Computed values

SrMg₂P₂ [P3̄m1] was studied in AFQMC on cohesion (against r²SCAN), where its correction by AFQMC to the cohesive energy equals -0.04 eV per atom. Within r²SCAN+rVV10, the (010) surface of Li2CdGeS4 [Pmn21] is found to have a surface energy of 0.36 J/m². LuAlO₃ perovskite was studied in HSE, where its Young's modulus in HSE06 equals 321 GPa, its shear modulus in HSE06 equals 128 GPa, its bulk modulus in HSE06 equals 218 GPa and its Young's modulus over density equals 38.4 GPa cm³/g. Within r²SCAN, Fe₆Ga₂B [P6̄2m] is found to have a formation energy of -0.14 eV per atom.